Simulation summary

Ag2 Cu4 Pt1 (No. 160), (11-20)-oriented surface, 5.4 Å film | N12 (remark: doubtful: it includes the strain energy of another functional's geometry) | specific surface energy: 1.45 J/m²
C3 Nb2 Ti2 (No. 2), neutral Nb on the Ti site (Nb_Ti), 28-atom cell, from the pure elements | HSE (remark: doubtful: it includes the strain energy of another functional's geometry) | formation enthalpy: 0.27 eV
La2YSc (R3m), (11-20) surface, 7.0 Å film | BLYP | E_vac − EF: 1.68 eV
Ag1 La1 Sr1 Te3 (No. 11) | PET-OMat-S+D3(BJ) (machine-learned potential) | GH: 19.06 GPa | E_Hill: 48.77 GPa | highest Γ-point phonon frequency of the simulation cell: 147.1 cm-1 | Poisson's ratio νH in the Hill approximation: 0.279 | polycrystalline longitudinal sound velocity: 3.180 km s⁻¹ | transverse sound velocity vt of the polycrystalline aggregate: 1.760 km s⁻¹
Mn4 P2 U1 (No. 136), (001)-oriented surface, 3.6 Å film | PBEsol+SOC (remark: doubtful) | specific surface energy: 2.69 J/m²
Al3 Ni1 Ru2 (No. 123), (110)-oriented surface, 8.4 Å film | r2SCAN+rVV10 | E_vac − EF: 4.91 eV
La1 Ni4 Si1 (No. 65), neutral Si vacancy (V_Si), 36-atom cell, from the pure elements | PET-OMAD-S (machine-learned potential) | formation enthalpy: 3.05 eV
S6 Sn3 Te2 Ti1 (No. 156), Cl substituting for S (Cl_S) (site 3 of 6), 1 in 24 | HSE06+D3(BJ) (remark: doubtful) | mean density of states in a window of roughly ±0.4 eV centred on EF: 0.222 states/eV per atom
Mo3 S6 Se2 V1 (No. 8), neutral Mo vacancy (Vac_Mo) (next to 2 S and 4 Se), 24-atom cell, from the pure elements | rVV10 (remark: doubtful: the cell, or its vacuum, may be too small for this result) | formation enthalpy: 4.72 eV
In9 La1 Y2 (No. 123), Pb substituting for In (Pb_In) (site 3 of 4), 1 in 18 | PET-MAD-S 1.6 (machine-learned potential) | substitution energy E_sub: 0.25 eV
Mo3Co3Al2 (R32), (10-10) surface, 8.0 Å film | HSE12s | calculated electronic band gap: 0.00 eV
Al7 As6 In1 P2 (No. 6), neutral As self-interstitial (As_i), 32-atom cell | HSE | calculated largest spacing between adjacent energy levels near the Fermi level: 0.577 eV | calculated E_LUMO − E_HOMO: 0.000 eV